Q: What does r2SCAN on HSE06 geometries give for the N-C pair (N_O–C_O) in alpha-Al2O3 (R-3c) (spin-1 center in the +1 charge state, symmetry close to C1) (remark: such values missed their lab check; the ground state is unsure; not corrected for spin contamination; values under 150 MHz may be the supercell's)?
A: The zero-field splitting D (spin-spin part only) is 14375 MHz and the size of the zero-field splitting E (spin-spin part only) is 78 MHz.